DFT results

Calculations on a (11-20)-oriented surface of CuPt2Co4 (R-3m, #166) (film thickness 5.2 Å) with r2SCAN meta-GGA yield an average DOS within approximately ±0.2 eV of the Fermi level of 0.723 states/eV per atom, a spin polarisation of the electronic states near the Fermi level of -55.49 % and a highest spin moment of any atom of 2.079 μB.

Calculations on a (11-20)-oriented surface of NbCrCN (R3m, #160) (film thickness 9.2 Å) with DFT (PBEsol) yield an average DOS within approximately ±0.2 eV of the Fermi level of 0.540 states/eV per atom, a spin polarisation of the electronic states near the Fermi level of -8.69 % and a highest spin moment of any atom of 1.510 μB.

Calculations on a (101)-oriented surface of BiAu2Y2 (P4/mbm, #127) (film thickness 10.3 Å) with r2SCAN+rVV10 yield an average DOS within approximately ±0.2 eV of the Fermi level of 0.554 states/eV per atom.

With r2SCAN meta-GGA, we obtain for the (100) surface of LaCu2GaSn (P4/nmm) (10.9 Å film) an average DOS within approximately ±0.2 eV of the Fermi level of 0.582 states/eV per atom.

With SOGGA, we obtain for InGa3AsSb3 (R3m) an average DOS within approximately ±0.2 eV of the Fermi level of 0.062 states/eV per atom.

Calculations on TcCaF6 (Fm-3m, #225) with DFT (PBEsol) yield an average DOS within approximately ±0.2 eV of the Fermi level of 1.880 states/eV per atom, a G_VRH of 23.60 GPa, a Young's modulus (Voigt–Reuss–Hill average) of 62.80 GPa, a C11 of 160.9 GPa, a C12 of 12.26 GPa and a C44 of 8.11 GPa.

With WC, we obtain for a (101)-oriented surface of ThCr2Si2-type Rh2BaAs2 (film thickness 11.5 Å) an average DOS within approximately ±0.2 eV of the Fermi level of 0.531 states/eV per atom.

Calculations on a (110)-oriented surface of FeB-type TiSi (Pnma, #62) (film thickness 7.9 Å) with DFT (PBEsol) yield an average DOS within approximately ±0.2 eV of the Fermi level of 0.662 states/eV per atom.

With HSE12s, we obtain for a (110)-oriented surface of Hf4CN3 (P4/mmm, #123) (film thickness 11.3 Å) an average DOS within approximately ±0.2 eV of the Fermi level of 0.240 states/eV per atom.

Calculations on ordered Hf0.2Ti0.8C (I4/m, #87) with DFT-LDA yield an average DOS within approximately ±0.2 eV of the Fermi level of 0.152 states/eV per atom.

With PBEsol+D3(BJ), we obtain for AgGeSiP3 (Cm) an average DOS within approximately ±0.2 eV of the Fermi level of 0.095 states/eV per atom.

Calculations on BiTb2O2 (I4/mmm, #139) with HSE06 hybrid DFT yield an average DOS within approximately ±0.2 eV of the Fermi level of 0.108 states/eV per atom, a spin polarisation of the electronic states near the Fermi level of -1.51 % and a highest spin moment of any atom of 5.898 μB.